* WMnFeGa in P4222: DFT-PBEsol E$_{f}$ -0.09 eV atom⁻¹
* MoOBr4 in I4: rev-vdW-DF2 E$_{f}$ -1.09 eV atom⁻¹
* WIr2 in C2/m: r²SCAN+rVV10 (remark: doubtful: it includes the strain energy of another functional's geometry) E$_{f}$ -0.22 eV atom⁻¹
* CdPb$_{6}$STe$_{6}$ in R3m: DFT-r2SCAN E$_{f}$ -0.51 eV atom⁻¹
* V$_{5}$Ti$_{4}$ in I4/mmm: DFT-r2SCAN E$_{f}$ 0.09 eV atom⁻¹
* tetramanganese nitride in Pm$\bar{3}$m: SevenNet-0 (machine-learned potential) E$_{f}$ -0.15 eV atom⁻¹; vs measured: formation enthalpy -30.75 kcal/mol (298 K)
* Bi$_{2}$SrS$_{4}$ in R3m, R3m configuration, 10% heteroatomic pairs: r²SCAN+D3(BJ) E$_{f}$ -0.92 eV atom⁻¹
* PdInF6 in P2/c: PET-MAD-S 1.6 (machine-learned potential) E$_{f}$ -2.11 eV atom⁻¹
* Au$_{2}$Mo in Cmcm: N12 E$_{f}$ 0.30 eV atom⁻¹
* RbAsH4 in C2: RPA@r²SCAN (remark: doubtful: it includes the strain energy of another functional's geometry) E$_{f}$ 0.04 eV atom⁻¹
* RuGe$_{2}$ in C2/m: DFT (LDA) (remark: doubtful: it includes the strain energy of another functional's geometry) E$_{f}$ -0.30 eV atom⁻¹
* Zn$_{3}$HgMgS$_{5}$ in Imm2: WC E$_{f}$ -0.92 eV atom⁻¹